Calculated properties

compound & symmetry & case & method & remark & result \\
\hline
PtNiCu2Al6 & P3m1 & Ga substituting for Al (site 6 of 6), 1 in 24 & r2SCAN+rVV10+SOC & doubtful: it includes the strain energy of another functional's geometry & energy of substitution 0.4 eV \\
Li3MnO4 & Pmn21, No. 31 & - & r2SCAN+rVV10 & - & maximum local spin moment 1.581 μB \\
K2TlPO4(1 0 0) surface & Imm2, No. 44 & slab thickness = 8.5 Å & HSE06 & - & γ_surf 0.4 J m-2 \\
In2Al5P2As5 & R3m, No. 160 & - & PBEsol & - & K0 70 GPa \\
LaMn4Se8 & R-3m, No. 166 & neutral Se vacancy (site 2 of 2), 26-atom cell, chemical potentials of the pure elements & SOGGA & doubtful: it includes the strain energy of another functional's geometry & formation energy E_f 1.5 eV \\
V2W & P-3m1, No. 164 & - & HSEsol & - & electronic density of states near the Fermi level (within about 0.2 eV) 0.959 states/eV per atom; mean Fermi velocity ⟨vF⟩ 3.949 10⁵ m/s \\
Y5AuSe4 & I4/m & - & r2SCAN+SOC & - & electronic density of states near the Fermi level (within about 0.4 eV) 0.429 states/eV per atom \\
Ca2NbNi3As4 & P-4m2, No. 115 & neutral Ni vacancy (4-fold site), supercell of 30 atoms & optPBE-vdW & - & electronic density of states near the Fermi level (within about 0.4 eV) 0.500 states/eV per atom \\
YV4Cu3O12 & Im-3 & neutral Cu vacancy, 40-atom cell & HSE06 & doubtful & M_tot per cell 3 μB; maximum local spin moment 0.966 μB \\
Sc7NiBr12 & R-3 & neutral Br vacancy (site 2 of 2), 40-atom cell & HSE06 & - & computed largest eigenvalue gap in the neighborhood of the Fermi level 0.998 eV; computed HOMO-LUMO gap 0.998 eV; M_tot per cell 3 μB; maximum local spin moment 0.744 μB \\
MoRuGe(11-20) surface & P-6m2, No. 187 & slab thickness = 8.4 Å & r²SCAN & - & electronic density of states near the Fermi level (within about 0.2 eV) 0.823 states/eV per atom \\
CeMnNi4 & F-43m, No. 216 & Er atom occupying a Ce lattice site, substitution level 1/4 & MACE-MPA-0 (machine-learned potential) & - & energy of substitution -0.1 eV \\
Pt2NiCuAl6(11-20) surface & P3m1, No. 156 & slab thickness = 8.3 Å & HSE06 & - & computed band gap Eg 0.0 eV \\
NdAuSb2 & P4/nmm & - & PBEsol & - & net spin moment 0.8 μB/atom \\
In3GaSe4 & Cm, No. 8 & Al atom occupying an In lattice site (site 3 of 3), substitution level 1/12 & r2SCAN+D3(BJ) & - & lattice constant a 7.881 angstrom; b 33.42 angstrom; c-axis lattice parameter 3.935 angstrom; mean dopant-site bond length (CN = 4) 2.503 angstrom; relative change in volume per atom -1.194 % \\
HfPd2Au & P4/mmm, No. 123 & - & TM & - & electronic density of states near the Fermi level (within about 0.2 eV) 0.333 states/eV per atom; mean Fermi velocity ⟨vF⟩ 6.042 10⁵ m/s \\